{"compound": "Si2TiZr2", "space_group": "P4/mbm", "method": "PET-OMAD-S (machine-learned potential)", "elastic tensor component C44 [GPa]": 99.24, "ν_VRH": 0.268, "longitudinal wave velocity of the polycrystalline aggregate [km/s]": 6.367, "polycrystalline transverse sound velocity [km/s]": 3.586, "elastic-constant Debye temperature T_D [K]": 459.8}
{"compound": "2H delafossite AlCuO2", "system": "(10-10)-oriented surface, film thickness 4.9 Å", "method": "PBEsol+U", "remark": "doubtful: it includes the strain energy of another functional's geometry", "surface energy γ [J/m2]": 1.23}
{"compound": "D019 InTi3", "space_group": "P6_3/mmc", "system": "Zn-on-In substitution (Zn_In), 1/6 substitution", "method": "HSE", "DOS near E_F (about ±0.4 eV) [states/eV per atom]": 0.731}
{"compound": "BaMgS2", "space_group": "Pnma", "system": "(100)-oriented surface, film thickness 14.3 Å", "method": "EV93", "ionization potential (IP) [eV]": 4.69}
{"compound": "IrLa3O7", "space_group": "Cmcm", "system": "Rh-on-Ir substitution (Rh_Ir), 1/4 substitution", "method": "optPBE-vdW", "remark": "doubtful: it includes the strain energy of another functional's geometry", "substitutional energy [eV]": 0.06}
{"compound": "Co2Fe3Ni6Pt", "space_group": "P3m1", "system": "Ag-on-Ni substitution (Ag_Ni) (site 2 of 6), with 16.7% silver", "method": "optB88-vdW", "DOS near E_F (about ±0.4 eV) [states/eV per atom]": 1.242, "spin polarization near the Fermi level [%]": -57.82, "total magnetic moment per cell [μB]": 14.31, "maximum site-projected spin moment [μB]": 2.683}
{"compound": "Ag2CuAl4", "space_group": "R3m", "method": "r2SCAN+rVV10", "DOS near E_F (about ±0.4 eV) [states/eV per atom]": 0.314}
{"compound": "ordered Ga0.5Al0.5As0.25Sb0.75", "space_group": "P1", "method": "DFT-LDA", "calculated largest energy gap near the Fermi level [eV]": 0.217, "calculated occupied-unoccupied gap [eV]": 0.217}
{"compound": "Ag3F7Mn", "system": "(010) slab, thickness ≈ 11 Å, indices referred to the ordered cell, Cu substituted for the outermost Ag", "method": "GGA-PBEsol", "electron work function [eV]": 5.97}
{"compound": "NbTi5", "space_group": "Amm2", "system": "(010)-oriented surface, film thickness 9.8 Å", "method": "GGA-PBEsol", "DOS near E_F (about ±0.2 eV) [states/eV per atom]": 1.539}
{"compound": "FKO6Te3", "space_group": "R-3", "system": "Ba-on-K substitution (Ba_K), 1/4 substitution", "method": "HSE", "remark": "doubtful: it includes the strain energy of another functional's geometry", "substitutional energy [eV]": -0.43}
{"compound": "Ag2Al", "space_group": "P4/nmm", "system": "(100)-oriented surface, film thickness 5.7 Å", "method": "r²SCAN", "DOS near E_F (about ±0.2 eV) [states/eV per atom]": 0.292}
{"compound": "CuPd2Sc", "space_group": "Fmmm", "method": "r²SCAN", "average volume per atom [Å3/atom]": 15.2}
{"compound": "Cu2GeTe3", "space_group": "Fdd2", "system": "neutral vacant Ge site (Va_Ge), 24 atoms per supercell", "method": "GGA-PBEsol", "DOS near E_F (about ±0.4 eV) [states/eV per atom]": 0.468}
{"compound": "Ba2Pd3AgIn4", "space_group": "C222", "system": "Cd substituting for In (site 2 of 3), 1 in 12", "method": "PET-OMAD-S (machine-learned potential)", "substitutional energy [eV]": 0.37}
{"compound": "AgZr4", "space_group": "I4/mmm", "method": "PET-OMat-S (machine-learned potential)", "formation energy [eV per atom]": -0.05}
{"compound": "ordered ZrPtS1.5Se2.5", "space_group": "Pm", "method": "MACE-MPA-0 (machine-learned potential)", "remark": "doubtful: it includes the strain energy of another functional's geometry", "formation energy [eV per atom]": -0.85}
{"compound": "Al12CoNi3Ta8", "space_group": "R-3m", "method": "EAM (force field)", "remark": "doubtful: it relaxed to a cell whose proportions differ from the given one's by over 8%", "elastic-constant Debye temperature T_D [K]": 272.1}
{"compound": "La2P4PtRh3", "space_group": "C222", "system": "Au-on-Rh substitution (Au_Rh) (4-fold site), 1/9 substitution", "method": "HSE", "DOS near E_F (about ±0.4 eV) [states/eV per atom]": 0.291}
{"compound": "PbFCl-type FNdS", "system": "(100)-oriented surface, film thickness 3.9 Å", "method": "GGA-PBEsol", "nearest-neighbor distance averaged over all atoms [Å]": 2.496, "z_max − z_min of the slab's atomic positions [Å]": 2.919, "min. internuclear distance [Å]": 2.406}
{"compound": "La3Cu2Sn2", "space_group": "Immm", "method": "MACE-MPA-0 (machine-learned potential)", "formation energy [eV per atom]": -0.54}
{"compound": "Ge4SiSn", "space_group": "Pm", "system": "Sb-on-Sn substitution (Sb_Sn) (next to 3 Ge and 1 Si), 1/4 substitution", "method": "GGA-PBEsol", "remark": "doubtful", "substitutional energy [eV]": 0.49}
{"compound": "Al5NP4", "space_group": "I-4", "method": "HSE", "calculated largest energy gap near the Fermi level [eV]": 2.220, "calculated occupied-unoccupied gap [eV]": 2.220}
{"compound": "L12 Rh3Sc", "system": "(111)-oriented surface, film thickness 4.5 Å", "method": "r²SCAN", "electron work function [eV]": 4.46}